According to GGA-PBE, a chalcopyrite CuInSe2(110) slab [I-42d] (8.3 Å film) has an avg. NN distance r_NN of 2.443 Å, a slab thickness between the outermost nuclei of 6.712 Å and a shortest nearest-neighbor distance of 2.341 Å.
According to B3LYP, a substitutional niobium impurity at the tantalum site (Nb_Ta) (site 2 of 2) in LaYTa2O8 [C2] (1 in 8) has a computed largest energy gap near the Fermi level of 5.727 eV and a computed energy gap between occupied and unoccupied states of 5.727 eV.
At the MACE-MPA-0 (machine-learned potential) level, NbP [I4_1md] shows a mean atomic volume of 16 Å^3/atom.
At the WC level, TaV [Pm-3m] (remark: doubtful: it includes the strain energy of another functional's geometry) shows an alloy formation energy referenced to the Im-3m phases of vanadium and tantalum of 28.85 meV atom⁻¹.
According to GGA-PBEsol, the (100) surface of gamma-Nb4N3 [I4/mmm] (8.7 Å film) has a D(E) averaged from about 0.2 eV below to about 0.2 eV above E_F of 0.599 states/eV per atom.
At the mBJ level, ordered In0.5Ga0.5AlO3 [Cm] shows an electron effective mass of 0.40 m0.
At the EAM (force field) level, NiCuAl3 [P-3m1] (remark: without LO-TO splitting) shows a highest Γ-point phonon frequency of 313 cm⁻¹.
According to GGA-PBE, an InGaNAs(11-20) slab [P3m1] (7.4 Å film) has an ionization potential of 4.7 eV.
According to GGA-PBE, an ordered Hf0.5Zr0.5N(11-20) slab [P-6m2] (7.9 Å film) has a work function Φ of 3.8 eV.
According to BLYP, a (001)-cut slab of NiCu4 (about 11 Å thick ({311} on the underlying cubic axes), with Fe for the outermost Cu) has a D(E) averaged from about 0.2 eV below to about 0.2 eV above E_F of 0.725 states/eV per atom, a spin polarisation of the electronic states near the Fermi level of -52.04 % and a maximum local spin moment of 3.043 Bohr magnetons.
According to GGA-PBE, a neutral Fe vacancy in Lu2FeAl3 [R-3m] (24-atom cell, from the pure elements) has a ΔE_f of 1.3 eV.
At the RPBE level, ordered CoTa0.5Nb2.5S6 [P321] shows a D(E) averaged from about 0.4 eV below to about 0.4 eV above E_F of 0.475 states/eV per atom.
At the optB86b-vdW level, a FePdSi2(001) slab [P2_1] (14.0 Å film) (remark: doubtful) shows a computed band gap of 0.0 eV.
According to GGA-PBEsol, a KCO2(010) slab [Pbam] (11.1 Å film) has a work function Φ of 3.9 eV.
At the r²SCAN level, a substitutional niobium impurity at the titanium site (Nb_Ti) in ordered Hf1.5Ti0.5AlC [P3m1] (1 in 4) shows an a-axis length of 3.219 Å, a lattice constant c of 14.17 Å, a mean dopant-site bond length (CN = 3) of 2.185 Å and a per-atom volume change ΔV/V_0 of 0.132 %.
According to PET-OMat-S (machine-learned potential), PbGe5 [C2/m] (remark: without LO-TO splitting) has a highest Γ-point phonon frequency of 263 cm⁻¹.